Computed values

Y6GeC2Se3 (C2/m)
functional: r2SCAN meta-GGA
imaginary dielectric function ε<sub>2</sub> (interband only) at 0.5 eV: 9.0
imaginary dielectric function ε<sub>2</sub> (interband only) at 0.75 eV: 7.4
imaginary dielectric function ε<sub>2</sub> (interband only) at 1 eV: 8.1
imaginary dielectric function ε<sub>2</sub> (interband only) at 1.25 eV: 8.1
imaginary dielectric function ε<sub>2</sub> (interband only) at 1.5 eV: 8.3
imaginary dielectric function ε<sub>2</sub> (interband only) at 2 eV: 8.5

tetragonal intermetallic MnNiRh<sub>4</sub>Ga<sub>2</sub> (P4/mmm)
functional: r2SCAN meta-GGA
average Mn Bader charge: 0.87 e
average Ni Bader charge: 0.31 e
average Rh Bader charge: -0.58 e
average Ga Bader charge: 0.58 e